Calculated properties

## Au4PbSnP4 [Amm2], at 2 GPa
r2SCAN results
V/N: 20.5 Å³/atom

## tetragonal BaSnO₂S [P4/mmm], at a pressure of 5 GPa
PET-MAD-S 1.6 (machine-learned potential) results
V/N: 17.1 Å³/atom